First-principles data

1. O-deficient site (V_O) with added H close to the a-ZrO₂/a-Al₂O₃ interface, 1.8 Å into the amorphous ZrO2 from interface 1: r2SCAN meta-GGA (remark: one site in one model; not checked against measurements) H binding energy relative to interstitial H 5.8 Å into a-ZrO₂, positive if bound, EF at the CBM of a-ZrO₂ 0.32 eV